At the LAK + Landauer transport level, H at the grain boundary of a Σ7 (321)[-111] symmetric tilt bicrystal of bcc Mo (interstitial solute, areal density 2.69 nm⁻²) (remark: the same calculation in r2SCAN missed its lab check on pure metals' clean boundaries; may not be converged) shows an additional specific resistance due to the solute of 0.004 fΩ m², an areal resistance of 0.806 fΩ m², an average electron reflection coefficient of 48.0 % and a Landauer conductance per unit cross-sectional area of 0.5954 ×10¹⁵ S/m². At the LAK + Landauer transport level, interstitial sulfur at an asymmetric 70° grain boundary in hexagonal close-packed ruthenium, boundary planes (10 -6 -4 1)/(8 -6 -2 -9) (site 2 of 76, sorted from most to least stable with an ML potential, 0.99 solute atoms nm⁻²) (remark: the same calculation in r2SCAN missed its lab check on pure metals' clean boundaries; the solute changed the boundary's structure) shows an additional specific resistance due to the solute of 0.034 fΩ m², an areal resistance of 0.799 fΩ m², a mean probability of electron backscattering into the (10 -6 -4 1) grain for incidence from that grain of 53.0 %, a mean probability of electron backscattering into the (8 -6 -2 -9) grain for incidence from that grain of 58.6 % and a Landauer conductance per unit cross-sectional area of 0.6981 ×10¹⁵ S/m². According to PBEsol + Landauer transport, sulfur at the Σ13 (320) symmetric tilt boundary about the [001] axis in fcc copper (occupying Cu lattice sites, 1.45 solutes per nm²) (remark: the same calculation in r2SCAN missed its lab check on pure metals' clean boundaries; may not be converged) has an additional specific resistance due to the solute of 0.209 fΩ m², an areal resistance of 0.325 fΩ m², an average electron reflection coefficient of 27.5 % and a Landauer conductance per unit cross-sectional area of 0.8461 ×10¹⁵ S/m². At the r2SCAN + Landauer transport level, B at the Σ3 (111)[1-10] symmetric tilt grain boundary (coherent twin) in fcc Rh (interstitial, 3.2 solute atoms per nm²) (remark: this method missed its lab check on pure metals' clean boundaries; the solute hardly binds there; the solute's site lies off the boundary plane; may not be converged) shows an additional specific resistance due to the solute of 0.0723 fΩ m², an areal resistance of 0.146 fΩ m², an average electron reflection coefficient of 24.4 % and a Landauer conductance per unit cross-sectional area of 1.673 ×10¹⁵ S/m². According to LAK + Landauer transport, interstitial nitrogen at the Σ3 (112)[1-10] symmetric tilt grain boundary in RuAl with the CsCl structure (with 1.15 solute atoms per square nanometre) (remark: the same calculation in r2SCAN missed its lab check on pure metals' clean boundaries) has an additional specific resistance due to the solute of 0.101 fΩ m², an areal resistance of 0.799 fΩ m², an average electron reflection coefficient of 52.1 % and a Landauer conductance per unit cross-sectional area of 0.6527 ×10¹⁵ S/m².